DFT results

At the r2SCAN molecular dynamics level, one impact of a neutral 50 eV Ar atom on amorphous Si3N4 with NH2 and NH (rearranged configuration) (incident at 75° from the normal, on a line that passes 0.93 Å from H 0.8 Å below the top and 1.55 Å from N 1.4 Å below the top, slab at 0 K, depths below the host's highest atom, negative above it) (remark: one trajectory, not a mean; a learned potential made the glass) shows an E_kin of the slab at 176.7 fs of 3.31 eV.

At the r2SCAN molecular dynamics level, one impact of a neutral 50 eV Ar atom on chlorine-terminated silicon (100) in the 2×1 reconstruction (one Cl at each end of every dimer) (incident at 30° from the normal, on a line that passes 1.19 Å from Cl 1.9 Å above the top and 1.03 Å from Si 1.2 Å below the top, slab at 0 K, depths below the host's highest atom, negative above it) (remark: one trajectory, not a mean) shows an E_kin of the slab at 0.8 fs of 0.00 eV, an E_kin of the slab at 5 fs of 0.00 eV, an E_kin of the slab at 9.2 fs of 0.00 eV, an E_kin of the slab at 13.5 fs of 0.16 eV, an E_kin of the slab at 18 fs of 2.13 eV and an E_kin of the slab at 19 fs of 3.13 eV.

At the r2SCAN molecular dynamics level, one impact of a neutral 50 eV Ar atom on fluorinated monoclinic HfO2(-111) with 18.3 F per nm², after 4.6 exchanges per nm² of O for 2 F (incident along the normal, on a line that passes 0.85 Å from F 2.1 Å below the top and 1.61 Å from Hf 2.9 Å below the top, slab at 0 K, depths below the host's highest atom, negative above it) (remark: one trajectory, not a mean) shows an E_kin of the slab at 315.8 fs of 15.44 eV and an E_kin of the slab at 399.8 fs of 13.30 eV.